Simulation summary

- rock salt ZnO with Na on 25% of the cation sites and Ga on 25% of the cation sites, stress-free, one quasi-random Zn24Na12Ga12O48 cell: r²SCAN+rVV10 unit-cell volume per cation site 19.74 Å^3
- polar Pca2₁ phase of Hf₀.₅Zr₀.₅O₂ with 18.8 cat.% Ce, zero stress, one Hf₁₃Zr₁₃Ce₆O₆₄ SQS supercell, coherent switching, oxygen moving across the cation planes, Pbcm pathway: r²SCAN+rVV10 V_TS per cation 34.22 Å^3, calculated VBM–CBM gap (at the transition state) 2.14 eV
- Hf₀.₅Zr₀.₅O₂:Er (Pca2₁, 12.5% cation-site substitution, 3.12% of O sites vacant for charge balance), zero stress, one Hf₁₄Zr₁₄Er₄O₆₂ SQS supercell, coherent switching, oxygen moving across the cation planes, Pbcm pathway: r²SCAN+rVV10 (remark: 4f levels left out) V_TS per cation 33.65 Å^3, calculated VBM–CBM gap (at the transition state) 3.70 eV
- wurtzite ZnO with Li on 8.33% of the cation sites and In on 8.33% of the cation sites, stress-free, one quasi-random Zn40Li4In4O48 cell: r²SCAN+rVV10 unit-cell volume per cation site 23.74 Å^3, lattice constant ratio (c/a) 1.586, average internal structural parameter u 0.3867
- magnesium-substituted bulk GaN in the graphite-like hexagonal phase (sheets held planar, 12.5% of cations substituted, compensated by removing 4.17% of the nitrogen), σ = 0, single SQS configuration, Ga₄₂Mg₆N₄₆: r²SCAN+rVV10 unit-cell volume per cation site 22.33 Å^3, lattice constant ratio (c/a) 1.367
- wurtzite Al₀.₇₅Sc₀.₂₅N in which Mg replaces 18.8% of the cations and 6.25% of the N sites are left vacant for charge compensation, σ = 0, single SQS configuration, Al₂₇Sc₁₂Mg₉N₄₅: r²SCAN+rVV10 unit-cell volume per cation site 23.05 Å^3, lattice constant ratio (c/a) 1.421, average internal structural parameter u 0.4323
- polar orthorhombic (Pca21) Hf0.5Zr0.5O2 with Ce on 6.25% of the cation sites, (001) film at +1% biaxial strain, one quasi-random Hf15Zr15Ce2O64 cell, uniform polarization reversal with oxygen crossing the cation planes, through Pbcm: r²SCAN+rVV10 V_TS per cation 33.44 Å^3, calculated VBM–CBM gap (at the transition state) 2.24 eV
- Lu-substituted Al₀.₈₃Sc₀.₁₇N in the layered hexagonal phase, kept flat, with Lu at 4.17% cation-site occupancy, σ = 0, single SQS configuration, Al₃₈Sc₈Lu₂N₄₈: r²SCAN+rVV10 unit-cell volume per cation site 21.10 Å^3, lattice constant ratio (c/a) 1.259